## wet-etch step in which aqueous HF and H<sub>3</sub>O⁺ together break the Si-O bond of SiH<sub>2</sub>(OH)-OSiH<sub>3</sub> (a cluster representing HSQ), associative mechanism, 3 additional explicit waters, preformed etchant complex at 1 mol/L
DLPNO-CCSD(T)/CBS//B3LYP-D4 plus ωB97M-V/SMD solvation results
remark: this method missed its lab check; the change with temperature is unreliable
log10 of the Eyring rate per bond in s⁻¹ (80 °C, 1 mol/L of preassociated etchant): 1.4

## gas-phase dissociative electron attachment e⁻ + CoH(chd) → CoH⁻ + chd, chd: 1,3-cyclohexadiene
ωB97M-V//ωB97X-D3(BJ) results
remark: not checked against measurements; a ground state's spin is unsure
thermochemical threshold energy at 0 K: 1.01 eV